Compound, Space group, System, Functional, Result
trigonal Mo4 Nb2 Ti3, P-3m1, -, vdW-DF-cx, volume 16.0 Å³ per atom
rhombohedral Bi1 Co1 Sn1, R-3m, -, rVV10, lowest optical phonon at the zone centre (negative if imaginary) 56.07 cm⁻¹
rhombohedral F1 I1 Te1 Zr1, R3m, R3m order with 55% unlike pairs, r²SCAN+D3(BJ), energy relative to the R3m order with 40% unlike pairs 11.23 meV/atom
tetragonal Co1 Ge4 Mn3 Y2, P-4m2, -, PET-OMat-S (machine-learned potential), formation energy -0.53 eV per atom
orthorhombic ordered Ga0.5Al0.5Sb, Pmm2, -, DFT-r2SCAN, hole mass (harmonic mean over directions) 0.132 m_e; energy relative to the P-4m2 order with 22% unlike pairs 1.264 meV/atom
CH6BF4N3, R3m, at 2 GPa, mTASK, electron effective mass 2.99 electron masses
Cr2FeCo9N3, P-3m1, -, MS-B86bl, volume 10.5 Å³ per atom
monoclinic Cu2 O4 Sn1, C2/m, -, OFR2, magnetic moment 0.29 μB per atom